Calculated properties

Al₃In₃P₂As₃Sb in Pmm2, orthorhombic by HSE (remark: doubtful: it includes the strain energy of another functional's geometry) → energy of mixing from In6P2As3Sb and Al6P2As3Sb in the Pmm2 structure 14.04 meV/atom
AlIn₅P₂As₃Sb in Pm, monoclinic by CAM-B3LYP (remark: doubtful: it includes the strain energy of another functional's geometry) → energy of mixing from In6P2As3Sb and Al6P2As3Sb in the Pmm2 structure 8.539 meV/atom